Ca$_2$CrH$_6$(111) surface (Fm$\bar{3}$m, No. 225) was studied in r²SCAN, where its ionization energy equals 1.93 eV.